Computed values

4H-silicon carbide, Na replacing C (Na_C), 4H, C(h) site, q = +3, Na off-site in an interstitial-vacancy-like geometry, no phonon-carrier scattering, n_def = 1e20 cm⁻³ by r2SCAN + T-matrix and Boltzmann transport (remark: this method missed its lab check on dopants that give free carriers; the defect's scattering is probably a little low) => mean phonon-defect scattering rate from the force-constant change alone (2 THz) 2.1 ns⁻¹, mean phonon-defect scattering rate from the force-constant change alone (3 THz) 57 ns⁻¹, mean phonon-defect scattering rate from the force-constant change alone (4 THz) 250 ns⁻¹, mean phonon-defect scattering rate from the force-constant change alone (6 THz) 64 ns⁻¹, mean phonon-defect scattering rate from the force-constant change alone (8 THz) 150 ns⁻¹, mean phonon-defect scattering rate from the force-constant change alone (12 THz) 150 ns⁻¹